First-principles data

## acidic Zn–Te hydrolysis (cluster: Zn(OH)(H$_{2}$O)$_{2}$-TeH, model for: ZnTe, etchant: aq. H$_{3}$O⁺), 3 extra explicit H2O, [etchant] = 1 M, hydrolysis pathway
ωB97M-V/C-PCM//B3LYP-D4 results
remark: this method missed its lab check; the metal has fewer neighbors than in many solids, so may react far more easily than its film; the metal may hold too few waters; ωB97M-V's barriers on metals are below measured ones
effective activation Gibbs energy at 25 °C (maximum rise above the lowest preceding minimum, reactants included): 44.4 kJ mol⁻¹
decadic logarithm of the Eyring–Polanyi rate per bond in s⁻¹ at 25 °C with etchant at 1 mol dm⁻³: 5.0

## the aqueous oxidation of the Ga-N bond of GaCl2(H2O)-NH2 (a cluster model of GaN) by Br2, 3 further explicit waters, etchant at 1 mol/L, multistep oxidation
PBE0-D3(BJ)/SMD//B3LYP-D4 results
remark: this method missed its lab check; a lower path may exist; rough, as its top isn't a saddle; the metal has fewer neighbors than in many solids, so may react far more easily than its film; the metal may hold too few waters; ωB97M-V's barriers on metals are below measured ones
effective activation Gibbs energy at 25 °C (maximum rise above the lowest preceding minimum, reactants included): 86.7 kJ mol⁻¹
decadic logarithm of the Eyring–Polanyi rate per bond in s⁻¹ at 25 °C with etchant at 1 mol dm⁻³: -2.4

## aqueous cleavage of the Ge-Si bond of Ge(OH)-Si at a corner of a ten-atom cage cut from silicon and capped with H, as on a (111) face, with Si elsewhere (a cluster model of SiGe) by HF, 3 further explicit waters, etchant at 1 mol/L, a second alternative to the lowest path found, direct path with no adduct
r2SCAN-D4/SMD//B3LYP-D4 results
remark: this method missed its lab check; rough, as a constrained structure stands in for a saddle; ωB97M-V's barriers for Ge and SiGe are far above those from measured etch rates
effective activation Gibbs energy at 25 °C (maximum rise above the lowest preceding minimum, reactants included): 149.2 kJ mol⁻¹

## Si–O scission by H$_{3}$PO$_{4}$(aq) + H$_{3}$O⁺(aq) in borosilicate glass modeled as the Si(OH)$_{3}$–OB(OH)$_{2}$ cluster, microsolvated by 3 additional H2O, c(preassociated etchant) = 1 mol/L, associative path
PBE0-D3(BJ)/SMD//B3LYP-D4 results
remark: this method missed its lab check
effective activation Gibbs energy at 25 °C (maximum rise above the lowest preceding minimum, reactants included): 61.1 kJ mol⁻¹
lg(k/s⁻¹) per bond from Eyring theory at 25 °C and c(preassociated etchant) = 1 mol/L: 2.1